[DFT (r2SCAN)] tetragonal TaNi3, (112) surface, no spin: workfunction = 4.93 eV
[DFT (r2SCAN)] orthorhombic ScCuSi (Pnma, no. 62), (112) surface: workfunction = 4.09 eV
[DFT (r2SCAN)] cubic TaGe (P213, no. 198), (100) surface: workfunction = 4.22 eV
[DFT (r2SCAN)] orthorhombic Zr3Zn11 (Immm, no. 71), (121) surface: workfunction = 4.44 eV
[DFT (r2SCAN)] Ti4Zn2O (Fd-3m), (100) surface: workfunction = 3.96 eV
[DFT (r2SCAN)] orthorhombic IrCu3 (Pnma, no. 62), (100) surface: workfunction = 4.92 eV
[DFT (r2SCAN)] tetragonal NbRh4In3 (I4/mmm, no. 139), (100) surface: workfunction = 4.56 eV
[DFT (r2SCAN)] trigonal La3Sb2S (P-3m1, no. 164), (10-13) surface: workfunction = 2.99 eV
[DFT (r2SCAN)] rhombohedral Ti4C3O (R-3m, no. 166), (0001) surface: workfunction = 4.45 eV
[DFT (r2SCAN)] hexagonal Nb2Co3Ga (P63/mmc, no. 194), (10-10) surface: workfunction = 4.53 eV
[DFT (r2SCAN)] cubic Ti6PdIn (Pm-3, no. 200), (201) surface: workfunction = 3.88 eV
[DFT (r2SCAN)] tetragonal Ca7Ge3N2 (I4/mmm, no. 139), (103) surface: workfunction = 2.46 eV
[DFT (r2SCAN)] tetragonal Pd4Au4Cd (I4/mmm, no. 139), (301) surface: workfunction = 5.04 eV
[DFT (r2SCAN)] orthorhombic Sc4IrAl3 (Pmmm, no. 47), (112) surface: workfunction = 3.84 eV
[DFT (r2SCAN)] monoclinic Fe6Ga (C2/m, no. 12), (40-1) surface: workfunction = 4.72 eV
[DFT (r2SCAN)] MgRhGe2 (Cmcm), (111) surface: workfunction = 4.23 eV